Computed values

Crystal, Case, Functional, Remark, ²H C_Q [MHz], Quadrupolar asymmetry parameter ηQ
InGaZnO4 in a low-density amorphous state at 4.75 g/cm³, "H atom (neighbours In at 1.78 Å (which has 4 O); nearest O at 2.72 and 2.74 Å) at an O vacancy holding one H (charge -1; as H on metal; the missing O was bonded to 3 In; nearest metals In at 2.0 Å, In at 2.6 Å, In at 2.9 Å, Zn at 3.1 Å and In at 3.6 Å)", LAK on r²SCAN geometries, "such values missed their lab check, which had only other elements; a learned potential made the glass; metals trap two of the electrons, and in HSE06 such forms are almost never as stable as charge +1", 0.051, 0.18